DFT results

substitutional Na on the Ru site in amorphous Ru46W28N26 (site average) was studied in r2SCAN (remark: a learned potential made the glass), where its Na Bader charge equals 0.76 e, its volume enclosed by the zero-flux surfaces around Na equals 6.7 Å^3, its Na magmom equals 0 Bohr magnetons and its distance from Na to its nearest neighbor equals 2.22 Å.